3C-carborundum, Ru_{Si}, zero net charge by r²SCAN -> displacement of Ru from the lattice site 0.00 Å
cubic boron monoarsenide, Ru_{B}, net charge +1 e by r²SCAN -> displacement of Ru from the lattice site 0.00 Å